DFT results

crystal; space group; case; method; remark; result
TiN; Fm-3m; step along [011] on the (100) surface, unreconstructed, one layer high; RPBE on rescaled PBEsol geometries; "not checked against measurements; not resolved from the numerical error"; prefactor A of the repulsive energy per unit length A/w² between steps a distance w apart 980 meV Å
missing O atom near the interface of amorphous Al2O3 with amorphous SiO2; -; a-SiO2 side, 4.7 Å from interface 1, site with 2 Si nearest neighbors, Fermi level at the valence band maximum of a-Al2O3, O2 molecule reference; HISS; "one site in one model; not checked against measurements"; "ΔEf, charge state +2 0.23 eV; ΔEf, charge state 0 5.89 eV"
tetragonal BaTiO3; #99; point defect Co_Ba; DD-RSH-CAM; "the perfect host is probably unstable at 0 K; a further charge may be stable; this method missed its lab check"; lowest stable net charge -1 e
a-Ta2O5 with a surface OH coverage of 4.7 per nm²; -; "reaction Ru(tmm)(CO)3 → Ru(tmm)(CO)2* + CO (Ru(tmm)(CO)3 = tricarbonyl(trimethylenemethane)ruthenium) at a full inhibitor layer of (dimethylamino)trimethylsilane (bound by SiMe3(NMe2) + H* → SiC3H9* + C2H7N; 3.9 per nm²), surface cell area 1.27 nm², p = 10 Pa"; transition-state theory on ωB97M-V//r2SCAN+rVV10; "not checked against measurements; from a constrained structure, not a true saddle; one patch of a glass that a learned potential made; the slab has a lower form; with estimated vibrations"; "Arrhenius Ea of the reaction from the adsorbed state at 250 °C 5.69 eV; log10(k/s⁻¹) from the adsorbed state at 250 °C -42.0; log10 of the reactive sticking probability at 250 °C -54.7"